* amorphous Ga-Zn mixed oxide with a molar Ga-to-Zn ratio of 2:1, O atom (bonded to 2 Ga and 1 Zn; 2.89 Å from the defect) at an O vacancy (charge +2; the missing O was bonded to 3 Ga; nearest metals Ga at 2.1 Å, Ga at 2.1 Å, Ga at 2.6 Å, Ga at 2.8 Å and Zn at 2.9 Å): LAK on r²SCAN geometries (remark: such values missed their lab check; a learned potential made the glass) C_Q (e²qQ/h) of ¹⁷O 5.41 MHz
* amorphous In-Zn oxide (In:Zn = 5:1), Zn atom (bonded to 4 O; 2.71 Å from the defect) at an O vacancy (charge 0; the missing O was bonded to 2 In and 1 Zn; nearest metals Zn at 1.7 Å, In at 2.1 Å, In at 2.5 Å, Zn at 2.7 Å and In at 3.0 Å): r²SCAN (remark: not checked against measurements; a learned potential made the glass; it may ionize in a larger cell; with the core hole its sign may differ) initial-state zinc 1s core-electron binding energy minus its mean value in the film without defects 0.37 eV, defect-induced initial-state shift in the Zn 1s binding energy of the same atom 0.48 eV